Computed values

| formula | system | theory | remark | segregation energy ΔE_seg from a bulk Al substitutional site (negative if bound) [eV] |
|---|---|---|---|---|
| Ti at the Σ5 (210)[001] symmetric tilt grain boundary in fcc Al | substituting on the most open Al site, one solute atom per 0.89 nm² | r²SCAN | this method missed its lab check; may depend on the cell's size | 0.20 |